Computed values

Within r2SCAN meta-GGA, Pd3Te2Se6 in R-3 is found to have an electronic density of states at the Fermi level N(E_F) of 0.58 per eV per atom. intermetallic Cu₄AgZn₂ in Immm was studied in r2SCAN meta-GGA, where its electronic density of states at the Fermi level N(E_F) equals 0.28 per eV per atom. Within r2SCAN meta-GGA, intermetallic CoPtZn₂ in Fm-3m is found to have an electronic density of states at the Fermi level N(E_F) of 0.27 per eV per atom. LaIrP₂ (lanthanum iridium phosphide) in R-3m was studied in r2SCAN meta-GGA, where its electronic density of states at the Fermi level N(E_F) equals 0.007 per eV per atom. Y4Bi3As in Cmmm was studied in r2SCAN+rVV10, where its electronic density of states at the Fermi level N(E_F) equals 0.12 per eV per atom. intermetallic Mg₂AgGa₃ in Pmm2 was studied in r2SCAN meta-GGA, where its electronic density of states at the Fermi level N(E_F) equals 0.31 per eV per atom. CuTi₄Se₈ (copper titanium selenide) in F-43m was studied in r2SCAN meta-GGA, where its electronic density of states at the Fermi level N(E_F) equals 0.51 per eV per atom. Within r2SCAN meta-GGA, Y₄Ta₂Sn₃C₃ (yttrium tantalum tin carbide) in C2/c is found to have an electronic density of states at the Fermi level N(E_F) of 0.34 per eV per atom. intermetallic FeCo₄Ga in C2/m was studied in r2SCAN meta-GGA, where its electronic density of states at the Fermi level N(E_F) equals 0.68 per eV per atom. TlNiTc2O8 in C2/m was studied in r2SCAN+U, where its electronic density of states at the Fermi level N(E_F) equals 0.33 per eV per atom. Pt6BBi2 in C2/m was studied in r2SCAN meta-GGA, where its electronic density of states at the Fermi level N(E_F) equals 0.42 per eV per atom. CrB-type strontium monogermanide in Cmcm was studied in r2SCAN meta-GGA, where its electronic density of states at the Fermi level N(E_F) equals 0.26 per eV per atom. Within r2SCAN meta-GGA, SrCaSn3 in Cmcm is found to have an electronic density of states at the Fermi level N(E_F) of 0.28 per eV per atom. Within r2SCAN meta-GGA, YPdAs₂ (yttrium palladium arsenide) in I4/mmm is found to have an electronic density of states at the Fermi level N(E_F) of 0.64 per eV per atom. intermetallic ScPd₄Au in Cmmm was studied in r2SCAN meta-GGA, where its electronic density of states at the Fermi level N(E_F) equals 0.29 per eV per atom. Within r2SCAN meta-GGA, intermetallic Ta₆NbW₂ in C2/m is found to have an electronic density of states at the Fermi level N(E_F) of 0.97 per eV per atom.